Simulation summary

[one-shot HSE06 on r2SCAN+rVV10 orbitals and geometries] a free-standing (111) film of 5 cation layers cut from polar orthorhombic (Pca21) Hf0.5Zr0.5O2, polar axis c, Hf and Zr in alternate planes, with 6 H2O taken up on each face per 45 Å² cell (remark: not checked against measurements; some molecules are loosely bound and turn easily; sensitive to the arrangement of H; the k-mesh can miss a band edge): ionization energy at the positive polar face = 5.19 eV, IE of the P⁻ face = 7.95 eV, Eea (positively polarised face) = 0.81 eV, electron affinity (EA) on the face with negative polarisation charge = 3.56 eV, calculated band gap (counting any surface states) = 4.4 eV
[HSE06 on r2SCAN+rVV10 geometries] m-HfO2 (100) slab in vacuum (P21/c, 6 cation layers), clean slab (remark: not checked against measurements; the k-mesh can miss a band edge): IP (average of both sides) = 8.27 eV, EA (average of both surfaces) = 3.02 eV, calculated band gap (counting any surface states) = 5.2 eV
[r2SCAN+rVV10] m-ZrO2 (110) slab in vacuum (P21/c, 8 cation layers), biaxial strain ε = -1.5%, bare surfaces (remark: the same calculation in HSE06 missed its lab check; the k-mesh can miss a band edge): ionization energy from the bulk VBM averaged over both surfaces = 6.19 eV
[one-shot HSE06 on r2SCAN+rVV10 orbitals and geometries] unsupported (101) slab of rutile TiO2 (space group P42/mnm) containing 6 cation layers, clean slab (remark: this method missed its lab check; the k-mesh can miss a band edge): ionization energy from the bulk VBM averaged over both surfaces = 7.58 eV